First-principles data

1. Li2SbF5 (Cm), carriers: electrons: HSE06 without spin-orbit coupling, at 300 K conduction-band density of states mass from HSE06 neglecting spin-orbit interaction 1.98 m_0